Computed values

- gas-phase dissociative ionization e⁻ + HfMeCl3 → HfCl3⁺ + CH3 + 2 e⁻: r2SCAN-D4//ωB97X-D3(BJ) (remark: not checked against measurements) thermodynamic threshold energy at 0 K 10.97 eV
- clean, unfunctionalized surface of amorphous Al2O3, tetrakis(dimethylamido)hafnium adsorbed on a full inhibitor layer of (dimethylamino)trimethylsilane (bound by SiMe3(NMe2) → SiC4H12N* + CH3*; 0.9 per nm²), 1.11 nm² supercell: transition-state theory on r2SCAN+rVV10 (remark: not checked against measurements; one patch of a glass that a learned potential made; with estimated vibrations) Arrhenius E_a for molecular desorption at 250 °C 0.98 eV, log₁₀ of the Arrhenius prefactor for desorption of the intact molecule, in s⁻¹, at 250 °C 19.1, log10(k_des/s⁻¹) for molecular desorption at 150 °C 7.4, log10(k_des/s⁻¹) for molecular desorption at 250 °C 9.6, log10(k_des/s⁻¹) for molecular desorption at 350 °C 11.1
- bare TiN(100), reaction Mo(NtBu)2(NMe2)2 → Mo(NtBu)2(NMe2)* + NMe2* (Mo(NtBu)2(NMe2)2 = bis(tert-butylimido)bis(dimethylamido)molybdenum) at a full inhibitor layer of butanal (bound by butanal → C4H7O* + ½ H2; 5.6 per nm²), 1.78 nm² cell, gas at 10 Pa: transition-state theory on rev-vdW-DF2//r2SCAN+rVV10 (remark: not checked against measurements; from a constrained structure, not a true saddle; its electronic state is in doubt; the inhibitors move aside, over an unknown barrier; with estimated vibrations) activation energy of the reaction from the adsorbed state, from the local Arrhenius slope at 250 °C 4.81 eV, log10 of the rate constant from the adsorbed state in s⁻¹ at 250 °C -37.8
- L12 ZrIr3 (space group Pm-3m): PBEsol + Boltzmann transport with electron-phonon scattering (remark: the same calculation in r2SCAN missed its lab check on Hall coefficients for a constant mean free path) ordinary low-field Hall coefficient R_H at 295 K (negative for electrons) 3.62 ×10⁻¹⁰ m³/C, lattice-scattering-limited Hall mobility at 295 K 37 cm2/V·s
- the gas-phase dissociative ionization e⁻ + BrCN → CBr + N⁺ + 2 e⁻, parent molecule: cyanogen bromide: CCSD(T)//ωB97X-D3(BJ) thermodynamic threshold energy at 0 K 22.44 eV
- otherwise H-covered Si(110), reaction B2H6(g) → BH3* + BH3(g) (dissociative adsorption) at two bonded surface atoms (bare Si and bare Si), 1.25 nm² cell: RPBE//r2SCAN+rVV10 (remark: r2SCAN+rVV10 missed its lab check on barriers; the products lie above the transition state; the saddle covers only part of the step) barrier height referenced to the adsorbed state 0.29 eV, transition-state energy relative to the separated reactants 0.46 eV, overall barrier height, largest energy difference between any state and a later, higher one, counting desorption 0.56 eV
- splitting of CH2NC(CH2)N* into CH2CN* and CH2N* on the NiSi2(111) surface with silicon as the outermost layer: rev-vdW-DF2 N–C distance in the transition state, breaking bond 1.93 Å, magnitude of the TS imaginary frequency with the slab atoms held fixed 205 cm⁻¹, Q_ads^TS (Bader, net) -1.60 e, ZPE correction to the forward barrier -0.08 eV
- Ga-doped monoclinic Hf0.5Zr0.5O2 (P21/c) with Ga on 6.25% of cation sites and charge-compensating vacancies on 1.56% of O sites, film constrained in plane to the (001) net of the polar phase, biaxially strained by -3%, own lowest-energy orientation, alloy modeled by one Hf15Zr15Ga2O63 SQS: r2SCAN meta-GGA (remark: not checked against measurements) mean static dielectric constant at fixed strain 17.9, static permittivity normal to the film at fixed strain, with its long axis along the film's normal and its twofold axis in the film's plane 15.6, ε_∞ (mean) 4.68, smallest principal value of ε_r^S (static) 15.1, ε_2^S (static, ε_1^S ≤ ε_2^S ≤ ε_3^S, principal values) 18.8, maximum principal value of the clamped static dielectric tensor (constant strain) 19.9
- gas-phase dissociative electron attachment e⁻ + InMe2(NiPr2) → InMe2 + NiPr2⁻: B2GP-PLYP-D3(BJ)//ωB97X-D3(BJ) (remark: not checked against measurements) thermodynamic threshold energy at 0 K 1.99 eV
- amorphous In-Ga-Zn oxide (In:Ga:Zn = 2:1:1), O atom (bonded to 2 In and 1 Ga at 1.84 to 2.12 Å), defect-free, quenched sample 3: r2SCAN meta-GGA (remark: such values missed their lab check; a learned potential made the glass) electric quadrupole coupling constant C_Q of the O-17 nucleus 4.78 MHz, EFG tensor asymmetry 0.44
- interstitial H in amorphous In-Ga-Zn oxide (In:Ga:Zn = 1:3:6), charge -1, as a hydroxyl whose O is bonded to Ga at 1.92 Å, Zn at 1.98 Å, with the next O 1.89 Å from H: r2SCAN meta-GGA (remark: a learned potential made the glass; this method's wavenumbers just missed their lab check) calculated harmonic O-H stretch frequency 3436 cm⁻¹, O-H bond length 0.980 Å, Bader net charge on hydrogen 0.61 e
- single He atom on a freestanding h-BN monolayer with one B vacancy: HSE06-D3(BJ) on r2SCAN+rVV10 geometries (remark: r2SCAN+rVV10 missed its lab check on the few such cases measured; partly strain, at r2SCAN+rVV10's lattice constant) energy of the penetration transition state with respect to the free gas 1.78 eV, permeation barrier height E(TS) − E(physisorbed) 1.80 eV
- H atom transfer from adsorbed N(CH3)2 to the Al-terminated Al3Ti(110) surface, leaving CH3NCH2*: RPBE//rev-vdW-DF2 intrinsic activation energy of the surface step, from the adsorbed reactant 1.48 eV
- cleavage of the Si–O bond in the Al silicate model cluster Si(OH)3-OAl(OH)2(H2O) by aqueous HF in the presence of H3O⁺, associative reaction path, 1 M etchant as a preformed complex, 3 added explicit waters: LC-ωPBE-D3(BJ)/SMD//B3LYP-D4 (remark: this method missed its lab check; includes the metal's uptake of water; the metal may hold too few waters; forms with a further bridge, which can be much lower, were left out) Gibbs free energy of the product complex relative to the separated reactants at 25 °C -25.8 kJ mol⁻¹
- monoclinic zirconia, point defect Si_Zr, spin magnetic moments of 0 and 1 μB in charge states 0 and -1, respectively, metastable in charge state 0: HISS (remark: the host also self-traps holes; such values missed their lab check) FWHM at 0 K of the luminescence from hole capture by a centre of charge -1 0.42 eV
- O vacancy filled by one H in amorphous In-Ga-Zn oxide, In:Ga:Zn atomic ratio 5:1:3, over 12 sampled electron-trap-capable sites, E_C − E_F = 0 eV: r2SCAN meta-GGA (remark: a learned potential made the glass; not checked against measurements) proportion of sites with equilibrium charge state +1 100 %
- the gas-phase reaction SiH3(NMe2) → SiH2 + HNMe2: ωB97M-V//PBE0-D3(BJ) (remark: not checked against measurements) enthalpy change of the reaction at 298 K 269.1 kJ mol⁻¹, ΔG (298 K, 1 bar) 224 kJ mol⁻¹, ΔG (500 K, 1 bar) 193 kJ mol⁻¹, ΔG (700 K, 1 bar) 163 kJ mol⁻¹
- the gas-phase ion-pair formation e⁻ + MnO3 → MnO2⁺ + O⁻ + e⁻: r2SCAN-D4//ωB97X-D3(BJ) (remark: not checked against measurements; the double hybrid and the other functionals disagree; a ground state's spin is unsure) thermodynamic threshold energy at 0 K 13.09 eV
- gaseous Ti(SH)3⁻, triplet, anion of: tris(sulfanyl)titanium: ωB97X-D3(BJ) energy of zero-point vibrations 0.689 eV, minimum harmonic frequency ω_min 49 cm⁻¹, harmonic wavenumber of the highest-frequency mode 2724 cm⁻¹
- TS2 (Al–O bond cleavage, Al2O3 model cluster AlF2(H2O)-OAl(OH)2(H2O), aqueous F⁻ etchant), 3 further explicit waters, etchant at 1 mol/L, a path on which the metal first binds the new group; at this point: Al-O breaks: B3LYP-D4/C-PCM Al-O bond distance (bond to the leaving group) 2.880 Å, magnitude of the imaginary frequency ν‡ 86 cm⁻¹
- a parallel bilayer of GaSe sliding from AbbA BccB to AbbA CaaC stacking, sites lettered from the bottom, anions in capitals: r2SCAN+rVV10 (remark: not checked against measurements) monolayer 2D elastic constant C12 20.4 N/m
- InGaZnO4 in the amorphous state, In atom (bonded to 6 O; 3.90 Å from the defect) at an O vacancy (charge 0; the missing O was bonded to 2 In and 1 Zn; nearest metals In at 1.7 Å, In at 2.0 Å, Zn at 2.6 Å, Ga at 3.4 Å and Ga at 3.7 Å): LAK on r2SCAN geometries (remark: such values missed their lab check, which had only other elements; a learned potential made the glass) ¹¹⁵In nuclear quadrupole coupling constant (C_Q) 175 MHz
- oxygen interstitial close to the amorphous Al2O3/amorphous InGaZn4O7 interface, within amorphous InGaZn4O7 at 0.6 Å from interface 2, bonding changes from 1 In + 1 O + 1 Zn at charge 0 to 1 Al + 2 In + 1 Zn at charge -2: HSE06 hybrid DFT (remark: one site in one model; a metastable level; the glass itself may hold the carrier; not converged with the cell's size; this method missed its lab check) (0/-1) charge transition level above the VBM of amorphous InGaZn4O7 1.83 eV, trap depth below the conduction band of amorphous InGaZn4O7, 0/-1 transition 0.65 eV, (0/-1) charge transition level above the VBM of amorphous Al2O3 1.95 eV, trap depth below the conduction band of amorphous Al2O3, 0/-1 transition 3.49 eV
- adsorbate-free CoSi2(111) cut to expose an intact Si-Co-Si sandwich layer, surface Co atom (bonded to 7 Si, and to Sn of the adsorbate; 0.4 Å below the adsorbate-free surface's top heavy atom) beside reacted Sn(NMe2)4 (split into C6H18N3Sn (on Co and Si) and C2H6N (on Si)), 0.91 nm⁻² coverage: r2SCAN ΔSCF on r2SCAN+rVV10 geometries (remark: its lab check passed, but had no case like this; its calibration, in a metal, may not carry over; other products may be lower) Co 2p3/2 core-electron binding energy (CEBE) from E_F on a scale anchored to one measured line 778.33 eV